Computed values

Fm3̄m MgO(100)/P4̄m2 AlInAs₂(100) [zincblende (110)] junction, fit 2 by r²SCAN+rVV10 with HSE06 band edges → valence offset (film less substrate) -2.62 eV, conduction offset (film less substrate) 2.67 eV
Fm-3m MgO(100) on Pnma BaCeO3(001) by r²SCAN+rVV10 with HSE06 band edges → valence offset (film less substrate) 0.0119 eV, conduction offset (film less substrate) 2.81 eV
Cmcm TiSi2(010) on P63mc AlN(10-10) by r²SCAN+rVV10 (remark: this method failed a lab check: work of separation) → work of separation 2.35 J/m²
Pnma NiSi(011) on a P4₂/mnm GeO₂(101) substrate, fit 2 by r²SCAN+rVV10 with HSE06 band edges (remark: this method failed a lab check: a barrier's change between two metals on one substrate) → electron barrier 0.413 eV, hole barrier 3.34 eV
Fm3̄m CaF₂(111)/Pnma MoO₃(100) junction, fit 2 by r²SCAN+rVV10 with HSE06 band edges → valence offset (film less substrate) -0.385 eV, conduction offset (film less substrate) 5.90 eV
Ga₀.₈₁₂₅Al₀.₁₈₇₅N/Ga₀.₂₅Al₀.₇₅N heterostructure, (0001) orientation, at the in-plane lattice constant of Al₀.₆₂₅Ga₀.₃₇₅N by HSE06 with spin–orbit coupling → electron barrier from the first layer into the second 0.726 eV, computed first layer's gap 3.66 eV, computed second layer's gap 4.86 eV
P6₃/mmc Ti₃Al(0001) on a Fd3̄m Si(111) substrate by r²SCAN+rVV10 with HSE06 band edges (remark: this method failed a lab check: a barrier's change between two metals on one substrate) → electron barrier 0.431 eV, hole barrier 0.685 eV
Pm-3m VIr3(110) on Fm-3m CoSi2(110), fit 2 by r²SCAN+rVV10 → work of separation 4.73 J/m², shortest distance across 2.35 Å, contact potential -0.239 eV
F-43m ZnSe(100) on P-3m1 BaMg2Sb2(0001) by r²SCAN+rVV10 with HSE06 band edges → valence offset (film less substrate) -1.06 eV, conduction offset (film less substrate) 0.111 eV
P3̄m1 MgI₂(0001)/Fm3̄m Li₂O(111) junction by r²SCAN+rVV10 with HSE06 band edges → valence offset (film less substrate) -1.78 eV, conduction offset (film less substrate) -4.30 eV
R3̄m Sb(0001) on a R3̄c CaCO₃(0001) substrate by r²SCAN+rVV10 with HSE06 band edges (remark: this method failed a lab check: a barrier's change between two metals on one substrate) → electron barrier 3.77 eV, hole barrier 3.36 eV
Ge/Ge₀.₂₁₈₇₅Si₀.₇₈₁₂₅ heterostructure, (001) orientation, at the in-plane lattice constant of Si₀.₇₅Ge₀.₂₅ by HSE06 with spin–orbit coupling → electron barrier from the first layer into the second -0.370 eV, hole barrier from the first layer into the second 0.810 eV, computed first layer's gap 0.583 eV, computed second layer's gap 1.02 eV
P3̄m1 MgCl₂(0001)/P6₃/mmc WSe₂(0001) junction by r²SCAN+rVV10 with HSE06 band edges → valence offset (film less substrate) -3.89 eV, conduction offset (film less substrate) 1.69 eV
ScSi on top of InP(001) by r²SCAN → interface energy -1.20 J/m²
I4/mmm TiAl₃(101) grown on I4/mmm Pt₂Si(101) by r²SCAN+rVV10 → work of separation 3.63 J/m², shortest distance across 2.37 Å, contact potential -0.574 eV
I4/mcm Hf2Si(101) on Pna21 MgGeN2(100) by r²SCAN+rVV10 (remark: this method failed a lab check: work of separation) → work of separation 2.60 J/m²
Ir(001) on a WO₃(1̄01) substrate by r²SCAN+rVV10 → spacing 1.57 Å
Cr7 S6 Se3 Zn2 in P3̄1m by r²SCAN+U → formation energy -0.67 eV/atom
SnS2 on GaS by HSE06 with r²SCAN's spin-orbit shift → computed lower sheet's gap 3.30 eV, computed upper sheet's gap 2.46 eV
Co1 V2 W1 in P4/mmm by r²SCAN → shear modulus 72 GPa, Young's modulus 195 GPa
Pm3̄m HoRh(100) grown on Fm3̄m SrTe(100) by r²SCAN+rVV10 (remark: this method failed a lab check: work of separation) → work of separation 1.68 J/m²
R3̄m CdCl₂(0001) grown on P6₃/mmc MoTe₂(0001) by r²SCAN+rVV10 → work of separation 0.212 J/m², shortest distance across 3.66 Å, interface dipole -0.0548 eV
Fm3̄m VH₂(111) grown on P6₃/mmc K₃Sb(0001) by r²SCAN+rVV10 (remark: this method failed a lab check: work of separation) → work of separation 0.434 J/m²
Fm-3m ZrN(100) on Fm-3m Cu(100) by r²SCAN+rVV10 → work of separation 2.23 J/m², shortest distance across 2.26 Å, contact potential -2.58 eV